Calculated properties

Crystal  Case  Method  Remark  Result
(3-aminopropyl)triethoxysilane adsorbed on amorphous Si3N4 with 4.3 NH2 and 4.3 NH per nm²  coverage 0.43 per nm², intact  RPBE-D3//r2SCAN+rVV10  not checked against measurements; one small patch, and a learned potential made the glass; the surface is metastable, as it has a lower form; a bond of the surface opens  E_ads (negative for stable adsorption) -1.32 eV
adsorbed MoO2Cl2 on a bare monoclinic ZrO2 (-111) surface  coverage 0.75 per nm², intact  HSE06-D3//r2SCAN+rVV10  not checked against measurements; at best metastable, as a reacted form is lower in r2SCAN+rVV10  E_ads (negative for stable adsorption) -3.12 eV
acetic acid adsorbed on bare Si(100), with buckled dimers (p(2×2))  coverage 0.85 per nm², intact  ωB97M-V//r2SCAN+rVV10  the same calculation in r2SCAN+rVV10 missed its lab check  E_ads (negative for stable adsorption) -1.65 eV
HCHO(ads) on clean Rh(111)  coverage 1.01 per nm², intact  rev-vdW-DF2  the same calculation in r2SCAN+rVV10 missed its lab check  E_ads (negative for stable adsorption) -1.14 eV
NH3 adsorbed on a freestanding MoS2 monolayer with one S vacancy per 16 top-layer S sites  coverage 0.72 per nm², intact  rev-vdW-DF2//r2SCAN+rVV10  not checked against measurements  E_ads (negative for stable adsorption) -0.23 eV
H2 adsorbed on Si-terminated tetragonal MoSi2(112) precovered with 9.7 H per nm²  1.24 nm² cell  rev-vdW-DF2  this method missed its lab check on clean surfaces  adsorption energy (negative values indicate binding) -0.08 eV; adsorption energy penalty vs. the clean surface (positive = weaker binding) -0.02 eV
Hf(OEt)4 adsorbed on 4H-SiC(0001), with one OH on each top Si atom  coverage 0.56 per nm², intact  HSE06-D3//r2SCAN+rVV10  not checked against measurements; an idealized termination; counts from the monomer, though the vapour can be largely dimers; at best metastable, as a reacted form is lower in r2SCAN+rVV10  E_ads (negative for stable adsorption) -1.22 eV
adsorbed CH2F2 on unpassivated Ge(100) with a p(2×2) buckled-dimer reconstruction  coverage 0.78 per nm², intact  r2SCAN+rVV10  this method missed its lab check  E_ads (negative for stable adsorption) -0.33 eV
CdMe2 adsorbed on bare Cu(111)  coverage 1.14 per nm², intact  rev-vdW-DF2  the same calculation in r2SCAN+rVV10 missed its lab check; at best metastable, as a reacted form is lower in r2SCAN+rVV10  E_ads (negative for stable adsorption) -0.58 eV
tricarbonyl(1,3-cyclohexadiene)ruthenium adsorbed on bare θ-TaN(0001), ending in Ta  coverage 1.12 per nm², intact  rev-vdW-DF2  the same calculation in r2SCAN+rVV10 missed its lab check; the surface is metastable, as it has a lower form  E_ads (negative for stable adsorption) -7.21 eV
HBr/rutile SnO2(110), hydroxylated (terminal OH: 4.7 nm⁻², bridging OH: 4.7 nm⁻²)  coverage 0.78 per nm², intact  r2SCAN+rVV10  not checked against measurements; depends on the slab's thickness; at best metastable, as a reacted form is lower in r2SCAN+rVV10  E_ads (negative for stable adsorption) -0.31 eV
CH4 adsorbed on hydroxylated anatase TiO2(001) with 4.7 × 10¹⁴ terminal OH per cm²  coverage 0.78 per nm², intact  RPA@PBEsol//r2SCAN+rVV10  not checked against measurements; the real surface's reconstruction is left out  E_ads (negative for stable adsorption) -0.13 eV